First-principles data

At the PBE level, alpha-WO3 in P4/nmm (remark: doubtful) shows an average electron effective mass of 0.25 m₀. In the lab, WO3 (P21/c) shows an electron mass of 0.9 m_e (298 K, approximate value). According to LDA, Th3Si2 in P4/mbm has a calculated band gap of 0.0 eV. At the PBEsol level, SrCaTi2O6 in I-42m (-2.4% biaxial strain in the (001) plane) shows a lowest zone-center optical phonon frequency (negative if imaginary) of -87.61 cm^-1, a direction-averaged optical dielectric constant of 6.297, a zero-frequency electronic refractive index (directional average) of 2.509 and an optical birefringence (extraordinary minus ordinary) of -0.030. At the PBEsol level, ordered Ta0.5Nb0.5SbO5 in Pm shows a harmonic mean of the directional hole effective masses of 1.907 m₀. According to MACE-MPA-0 (machine-learned potential), IrRu in Pm-3m has an energy relative to the P4/mmm phase of 603.2 meV/atom. At the PBEsol level, VAlO3 in R32 (+2% uniaxial strain along [11-20]) shows a strain averaged over the two transverse directions of -0.628 %. According to r²SCAN, MnNa2F6 in Fm-3m (remark: doubtful) has a harmonic mean of the directional hole effective masses of 4.298 m₀. At the PBEsol level, ordered WGe0.5Si1.5 in Amm2 (-2.25% biaxial strain in the (001) plane) shows a unit-cell edge length a of 4.466 Å, a b of 4.467 Å, a lattice constant c of 7.990 Å, a mass density of 10.93 g/cm³, a mean NN distance of 2.581 Å and a smallest first-neighbour distance of silicon of 2.568 Å.